Computed values

1. K₂NaInAs₂ (space group C2/c, monoclinic), neutral Naᵢ, 24-atom simulation cell: r²SCAN largest shift of a host atom 0.401 Å
2. Mg₃ZrPt₂ (space group Pmc2₁, orthorhombic), neutral Cᵢ, 24-atom simulation cell: r²SCAN largest shift of a host atom 0.240 Å
3. Pb₃SnS₄ (space group Pm, monoclinic), neutral Snᵢ, 32-atom simulation cell: rVV10 largest shift of a host atom 0.521 Å
4. Ca₄Cu₃Zn (space group Pmm2, orthorhombic), neutral Cᵢ, 32-atom simulation cell: r²SCAN largest shift of a host atom 0.246 Å
5. Ga5PAs2Sb2 (space group P1), neutral Li interstitial, 30-atom cell: r²SCAN largest shift of a host atom 0.113 Å
6. MgCd₂S₂Se (space group Cm, monoclinic), neutral Mgᵢ, 36-atom simulation cell: HSE largest shift of a host atom 1.654 Å
7. In₄Al₂NP₅ (space group Pm, monoclinic), neutral Pᵢ, 24-atom simulation cell: r²SCAN largest shift of a host atom 1.099 Å
8. Pd₂SbTe₃ (space group P3̄, trigonal), neutral Teᵢ, 36-atom simulation cell: r²SCAN largest shift of a host atom 2.365 Å
9. Be₂Zn₃SSe₄ (space group I4̄m2, tetragonal), neutral Seᵢ, 50-atom simulation cell: HSE largest shift of a host atom 1.108 Å
10. In₂Ga₅PAs₆ (space group R3m, rhombohedral), neutral Asᵢ, 42-atom simulation cell: r²SCAN largest shift of a host atom 1.330 Å
11. WB₂ (space group R3̄m, rhombohedral), neutral Oᵢ, 36-atom simulation cell: r²SCAN largest shift of a host atom 0.244 Å
12. MgZnO₂ (space group Pmc2₁, orthorhombic), neutral Hᵢ, 32-atom simulation cell: r²SCAN largest shift of a host atom 0.808 Å